[r2SCAN+rVV10] F-Si(100) surface (2×1, 1 F on each dimer atom), etch step (*Si)2SiF2 + Br2(g) → (*Si)SiBrF2 + *SiBr (Br2 breaking the Si-Si back bond; once the site has reacted with 1 F2), A_cell = 1.18 nm²: Si-Br distance at the transition state (a bond that the reaction forms, shorter of two) = 2.76 Å, Si-Br distance at the transition state (a bond that the reaction forms, longer of two) = 4.35 Å, Br-Br distance at the transition state (a bond that the reaction breaks) = 2.51 Å, Si-Si distance at the transition state (a bond that the reaction breaks) = 2.92 Å